Calculated properties

We ran DFT-LDA on 2H-SiC in P63mc (+1% biaxial strain in the (0001) plane, other dimensions held) and found that its elastic strain energy is 3.938 meV per atom and its mean biaxial stress (tension positive) is 6.087 GPa. When Al<sub>2</sub>Ga<sub>3</sub>In<sub>3</sub>As<sub>8</sub> in P3m1 (+2.4% biaxial strain in the (0001) plane) is calculated with PET-OMat-S (machine-learned potential), the elastic strain energy is 10.99 meV per atom and the mean biaxial stress (tension positive) is 2.723 GPa. We ran MACE-MPA-0 (machine-learned potential) on CuAl2-type In<sub>2</sub>Ag (+3.6% biaxial strain in the (100) plane, other dimensions held) and found that its elastic strain energy is 15.47 meV per atom and its mean biaxial stress (tension positive) is 2.630 GPa. When cubic perovskite CoSrO<sub>3</sub> (-1% biaxial strain in the (001) plane) is calculated with MACE-MPA-0 (machine-learned potential), the elastic strain energy is 0.558 meV per atom and the mean biaxial stress (tension positive) is -0.825 GPa.